Calculated properties

amorphous indium gallium oxide with an atomic In:Ga ratio of 2:1, In atom (with a share of the trapped electrons; neighbours O at 2.14, 2.24 and 2.30 Å; H at 2.10 Å; nearest metal Ga at 2.62 Å; 1.52 Å from the defect) at an O vacancy holding one H (charge -1; as H on metal; the missing O was bonded to 1 In and 2 Ga; nearest metals In at 1.5 Å, Ga at 2.1 Å, Ga at 2.1 Å, In at 3.2 Å and Ga at 3.4 Å) | r²SCAN (remark: not checked against measurements; a learned potential made the glass; the structure isn't a minimum in HSE06; it may ionize in a larger cell; metals trap two of the electrons, and in HSE06 such forms are almost never as stable as charge +1; without the cell's charged background, about 0.2 eV higher per unit of positive charge; with the core hole its sign may differ) | initial-state In 1s core-level shift (CLS) from the mean In binding energy in the defect-free film 0.29 eV | initial-state In 1s core-level binding energy shift relative to the same atom in the defect-free structure -0.09 eV